Computed values

Calculations on SrCa2Ga2 in I4/mmm with PET-MAD-S 1.6 (machine-learned potential) yield a heat of formation of -0.37 eV per atom.
Calculations on ordered Cd0.8Hg0.2O in C2/m with MACE-MPA-0 (machine-learned potential) yield a heat of formation of -0.97 eV per atom.
With PET-MAD-S 1.6 (machine-learned potential), we obtain for WPd2 in I4/mmm a heat of formation of 0.02 eV per atom.
With LAK, we obtain for ordered Hf0.25Ti0.75Se2 in P-3m1 (remark: doubtful: it includes the strain energy of another functional's geometry) a heat of formation of -1.24 eV per atom.
With HSE06, we obtain for MgTaRh2 in I4/mmm (remark: doubtful: it includes the strain energy of another functional's geometry) a heat of formation of -0.76 eV per atom.
With PET-MAD-S 1.6 (machine-learned potential), we obtain for Y10CdAg in I4/mmm a heat of formation of -0.08 eV per atom.
With PBEsol, we obtain for Y2Co2Ga in Cmmm a heat of formation of -0.36 eV per atom.
With LDA, we obtain for TiGeO4 in I41/a (remark: doubtful: it includes the strain energy of another functional's geometry) a heat of formation of -2.61 eV per atom.
With r²SCAN+SOC, we obtain for Y8C3N in R-3m a heat of formation of -0.68 eV per atom.
With HSE06, we obtain for GaGe2Sb in I-42d a heat of formation of -0.01 eV per atom.
With r²SCAN+rVV10, we obtain for CeRuSn in C2/m a heat of formation of -0.69 eV per atom.
Calculations on AsP in C2/m with SevenNet-0 (machine-learned potential) (remark: doubtful: it includes the strain energy of another functional's geometry) yield a heat of formation of 0.05 eV per atom.
With r2SCAN, we obtain for MgHgZn2Te2Se2 in P1 a heat of formation of -0.70 eV per atom.
Calculations on Zr3S in I-4 with HSE06 (remark: doubtful: it includes the strain energy of another functional's geometry) yield a heat of formation of -0.88 eV per atom.
With r²SCAN+D3(BJ), we obtain for a freestanding sheet of MgSnAt4 in C2/m (layer number N = 1) a heat of formation of -0.86 eV per atom.
Calculations on Al11InSb12 in Cm with PET-OMAD-S (machine-learned potential) (remark: doubtful: it relaxed to a cell whose proportions differ from the given one's by over 8%) yield a heat of formation of 0.04 eV per atom.
Calculations on CaSnGe3O9 in C2 with HSE06 yield a heat of formation of -1.99 eV per atom.
With r2SCAN, we obtain for Cd8Te3Se4S in P3m1 a heat of formation of -0.67 eV per atom.
Calculations on BaLaCuS3 in Cmcm with LDA (remark: doubtful: it includes the strain energy of another functional's geometry) yield a heat of formation of -1.83 eV per atom.
With HSE06, we obtain for Fe6Pt3PdNi2 in P4/mmm (remark: doubtful: it includes the strain energy of another functional's geometry) a heat of formation of -0.33 eV per atom.
With HSE06+D3(BJ), we obtain for Co2AsTe2 in P63/mmc (remark: doubtful: it includes the strain energy of another functional's geometry) a heat of formation of -0.22 eV per atom.
Calculations on CrPd2Au6 in C2/m with TM (remark: not the ground state; doubtful: it includes the strain energy of another functional's geometry) yield a heat of formation of -0.04 eV per atom.
Calculations on Ca2MnI6 in P-31m with SOGGA (remark: doubtful: it includes the strain energy of another functional's geometry) yield a heat of formation of -1.37 eV per atom.
With r2SCAN, we obtain for MnNi3Te4 in P-43m (remark: not the ground state) a heat of formation of -0.21 eV per atom.
With vdW-DF2, we obtain for ScAsS4 in P-1 a heat of formation of -0.87 eV per atom.
With r2SCAN, we obtain for Ba6SbAsCl2Br4 in I4/mmm a heat of formation of -2.24 eV per atom.
Calculations on a freestanding sheet of InSe3 in P1 (layer number N = 1) with PBEsol+D3(BJ) (remark: doubtful: it includes the strain energy of another functional's geometry) yield a heat of formation of -0.05 eV per atom.
With rVV10, we obtain for ordered WSe0.5Te1.5 in Pm a heat of formation of -0.10 eV per atom.
With OFR2, we obtain for Cu2ZnGeTe4 in I-4 (remark: doubtful: it includes the strain energy of another functional's geometry) a heat of formation of -0.19 eV per atom.
Calculations on TiAu4 in I4/m with PET-OMat-S (machine-learned potential) yield a heat of formation of -0.31 eV per atom.
With PET-OMat-S (machine-learned potential), we obtain for ordered Ta0.5Nb0.5As2 in P2/m a heat of formation of -0.45 eV per atom.
With r2SCAN, we obtain for Co2NiAl5 in I4mm a heat of formation of -0.37 eV per atom.